Simulation summary

cubic MnRhNiGa(110) slab (No. 216), 8.3 Å thick | HSE03 | net magnetization 1.31 μ_B/atom